Ga2O3 in the amorphous phase, Ga atom (bonded to 4 O; 3.60 Å from the defect) at interstitial H (charge -1; as H on metal; nearest metals Ga at 1.6 Å, Ga at 2.8 Å, Ga at 2.9 Å, Ga at 3.0 Å and Ga at 3.2 Å) by LAK on r2SCAN geometries (remark: such values missed their lab check; a learned potential made the glass; usually not the lowest form at this charge) → quadrupole coupling C_Q of ⁷¹Ga 5.6 MHz